First-principles data

At the PBE0-D3(BJ) on r2SCAN+rVV10 geometries level, one H2O molecule in densified glassy SiO2 (bottleneck geometry for a single cell: centre to nearest atom of the empty glass 1.53 Å, ring composition 10 Si and 10 O, shortest guest–glass separation H···O 1.48 Å) (remark: not checked against measurements; the glass is a bond-switching model; a lower path may be missing) shows a permeation barrier (highest point on the lowest-barrier path through the glass, relative to the free gas) of 0.90 eV and a diffusion activation energy E_D (maximum along the most favourable pathway through the glass, measured from the most stable site) of 1.44 eV.